| Formula | Case | Theory | Remark | min E_seg vs. substitutional solute in bulk Mo (E_seg < 0: segregation favored) [eV] |
|---|---|---|---|---|
| Sb at the Σ13 (431) symmetric tilt grain boundary about [-111] in bcc Mo | areal solute density 1/1.01 nm⁻² | PBEsol | the same calculation in r2SCAN missed its lab check | -0.78 |